Computed values

monoclinic (P21/c) ZrO2 with K on 6.25% of the cation sites and compensating vacancies on 4.69% of the O sites, stress-free, one quasi-random Zr30K2O61 cell
functional: r²SCAN+rVV10
mean BEC of K: 1.25 e
mean BEC of Zr: 5.22 e
mean BEC of O: -2.61 e